Simulation summary

| compound | space group | functional | result |
|---|---|---|---|
| Ti2PdPtSn2 | Pm | r2SCAN | electron density of states mass 1.4 m_e; effective density of conduction states at 300 K 4e+19 per cm³; distance to the next conduction band 0.10 eV; hole mass 1.4 m_e; hole density of states mass 4.0 m_e; effective density of valence states at 300 K 2e+20 per cm³ |
| FrCmSe4 | P4/nbm | r²SCAN+rVV10 | volume 30.6 Å³ per atom |
| Li2AgCuF6 | P21/c | r²SCAN+U | net moment 0.00 μB per atom |
| rubidium cobalt chromium telluride (RbCoCrTe3) | P2_1/m | r²SCAN+rVV10 | electrons per atom (filled shells, Te 5s) 1.8; band centre from the Fermi level (filled shells, Te 5s) -11.13 eV; electrons per atom (filled shells, Te 5p) 4.6; band centre from the Fermi level (filled shells, Te 5p) -2.68 eV |
| MnNa2GeS4 | I-4 | r²SCAN shifted to the HSE06 gap | onset of direct absorption at 1 per μm 3.35 eV; calculated onset above band gap 0.10 eV; onset of direct absorption at 10 per μm 3.92 eV; direct absorption at 589 nm 0.00 per μm; efficiency of an ideal solar cell 0.5 μm thick by direct absorption 2.0 % |
| sodium chromium uranium sulfide (Na2Cr2US6) | C2/m | r2SCAN | volume 21.2 Å³ per atom |
| lithium manganese chloride (LiMnCl4) | P-1 | r²SCAN+U+rVV10 | mean electron mass 3.30 electron masses |
| Hf6MnZn5 | Immm | r2SCAN | electrons per atom (filled shells, Hf 5d) 3.5; band centre from the Fermi level (filled shells, Hf 5d) -2.00 eV; electrons per atom (filled shells, Mn 3d) 6.0; band centre from the Fermi level (filled shells, Mn 3d) -1.43 eV; electrons per atom (filled shells, Zn 3d) 9.9; band centre from the Fermi level (filled shells, Zn 3d) -7.38 eV |